Computed values

[DFT-HSE06] alpha-GaN, zinc dopant on a gallium site neighboring an aluminum dopant on a gallium site (ZnGa–AlGa): (0/-) charge transition level above the VBM = 0.32 eV, (0/-) charge transition level below the CBM = 2.87 eV